Computed values

Within PBEsol ΔSCF on r2SCAN geometries, Ga on Sb's site in zinc-blende GaSb in F-43m (charge -2, atom: Sb with 4 Ga at 2.64 to 2.69 Å, 4.3 Å from the defect) (remark: such values missed their lab check, which had only other elements; one k-point can split like atoms by about 0.3 eV) is found to have a Sb 3d core-level shift relative to the perfect crystal of -0.42 eV.